First-principles data

## Y3Tl3ZrTe8 (R-3m)
DFT (r2SCAN) results
conduction-band effective mass: 0.57 m_0

## ordered Rb₂Te₀.₅Se₀.₅ (P4/mmm)
TM results
conduction-band effective mass: 0.32 m_0

## KBeSb (P6̄m2)
DFT-PBEsol results
conduction-band effective mass: 0.43 m_0

## Mg6NPAs2 (Fm-3m)
r²SCAN+rVV10 results
conduction-band effective mass: 0.10 m_0